{"formula": "Ba2GdRuO6", "sg": "Fm-3m", "xc": "r²SCAN", "magnetic moment per atom [Bohr magnetons per atom]": 0.00}
{"formula": "MnTaN2", "sg": "R-3m", "xc": "r²SCAN", "magnetic moment per atom [Bohr magnetons per atom]": 1.02}
{"formula": "Te4I3Cl", "sg": "P-1", "xc": "r2SCAN+D4", "magnetic moment per atom [Bohr magnetons per atom]": 0.00}
{"formula": "KBiF4", "sg": "P2_1", "xc": "r²SCAN", "magnetic moment per atom [Bohr magnetons per atom]": 0.00}